Q: What does r²SCAN+rVV10 on r²SCAN geometries give for one impact of a neutral 50 eV Ar atom on amorphous SiO2 with a free OH surface concentration of 1.4 × 10¹⁴ cm⁻² (off-normal angle 75°, line of incidence missing O at 0.7 Å below the top by 1.09 Å and Si at 1.7 Å below the top by 0.87 Å, substrate at 0 K, at the time of maximum projectile force) (remark: not checked against measurements; one trajectory, not a mean; a learned potential made the glass)?
A: The potential energy (relative to the slab at rest and the projectile far away) is 18.86 eV.